Calculated properties

Mn8Ca3SrO16 (Pm) (ion: Ca, by: vacancy, directions: 1) was studied in a search for hops corrected in HSE06 (with a learned potential, which alone relaxed some or all structures), where its V_Ca hopping barrier E_mig for the easiest percolating pathway at the HSE06 level equals 0.30 eV.